Simulation summary

At the Boltzmann equation in r²SCAN level, orthorhombic RbTlAl2O4 in Pbca (temperature: 400) shows an average phonon broadening relative to mode frequency at 400 K from the BTE with the r2SCAN functional of 6.45 % and a fractional contribution of intermode tunnelling to κph at T = 400 K from the phonon Boltzmann equation in r2SCAN of 59.92 %.